{"compound": "cyclo[CH2CH2CH2CH2CH2] adsorbed on N-terminated ε-TaN(10-11)", "method": "rev-vdW-DF2", "shortest C-Ta distance (adsorbate C, surface Ta) [angstrom]": 2.70, "shortest H-Ta distance (adsorbate H, surface Ta) [angstrom]": 2.15, "maximum C-C bond length within the adsorbate [angstrom]": 1.55}
{"compound": "amorphous InGaZnO4", "system": "reaction Zn-O + HF → Zn-F + H-O of one molecule with one Zn-O bond, at one 2.05 Å bond picked for a low transition state, with the attacked Zn bonded to 4 O, and the leaving O to 2 Ga and 2 Zn at angles of 99°, 113° and 126° to the bond", "method": "r2SCAN on r2SCAN+rVV10 geometries", "remark": "the same calculation in r2SCAN+rVV10 missed its lab check on reaction energies; a learned potential made the glass; other bonds change too; the search is unsure in glasses with a metal; the molecule falls apart with no barrier", "E(product) − E(empty glass) − E(free molecule) [eV]": -0.37}
{"compound": "adsorbed CO2 on a fluorinated α-Al2O3 (0001) surface carrying 15.3 bridging F atoms per nm²", "system": "undissociated, 0.73 molecules/nm²", "method": "ωB97M-V//r2SCAN+rVV10", "remark": "not checked against measurements", "adsorption energy E_ads (negative = exothermic) [eV]": -0.18}
{"compound": "solid Mo2(O2CCF3)4", "system": "molecular crystal, space group P-1, 1 formula unit per primitive cell", "method": "r2SCAN+rVV10//rev-vdW-DF2", "remark": "the same calculation in rev-vdW-DF2 missed its lab check on differences between like compounds; melting and decomposition are ignored; a very soft mode may overstate the entropy and pressure", "log10(p_vap/Pa) at 25 °C": -9.1, "log10(p_vap/Pa) at 50 °C": -6.9, "log10(p_vap/Pa) at 100 °C": -3.4, "log10(p_vap/Pa) at 150 °C": -0.8, "T_sub at a vapor pressure of 1 Torr [K]": 498}
{"compound": "ferroelectric orthorhombic HfO2", "system": "Re-on-Hf substitution (Re_Hf)", "method": "DFT-r2SCAN", "dNN(Re–O) at q = -2 [angstrom]": 2.08, "Re displacement from the ideal lattice site, charge state -2 [angstrom]": 0.55, "dNN(Re–O) at q = -3 [angstrom]": 2.08, "Re displacement from the ideal lattice site, charge state -3 [angstrom]": 0.71}
{"compound": "gaseous SnH(OMe2)", "system": "name: (dimethyl ether)hydridotin", "method": "ωB97M-V//ωB97X-D3(BJ)", "remark": "not checked against measurements", "electron affinity (adiabatic, anion in loosely held pieces) [eV]": 0.81}
{"compound": "borophosphosilicate glass (BPSG) with 3 B and 2 P atoms per 14 Si atoms (Si28B6P4O75 cell)", "system": "reaction P-O + H2 → P-H + H-O of one molecule with one P-O bond, at one 1.56 Å bond chosen for a low-energy saddle point, where the P under attack has 4 O neighbours and the leaving O has 1 P and 1 Si, its other bond lying at 152° to this one", "method": "r2SCAN on r2SCAN+rVV10 geometries", "remark": "the same calculation in r2SCAN+rVV10 missed its lab check on reaction energies; the glass is a bond-switching model; other bonds change too", "E(product) − E(empty glass) − E(free molecule) [eV]": 0.60}
{"compound": "Al adatom overlayer on W(110)", "system": "lateral cell area: 1.14 nm²", "method": "rev-vdW-DF2", "remark": "not checked against measurements; lies above a mixture of thinner and denser layers in rev-vdW-DF2", "mean formation energy per adsorbate at 3.5 per nm², against Al(s) [eV]": -0.87, "mean formation energy per adsorbate at 5.3 per nm², against Al(s) [eV]": -0.90, "mean formation energy per adsorbate at 7.0 per nm², against Al(s) [eV]": -0.92}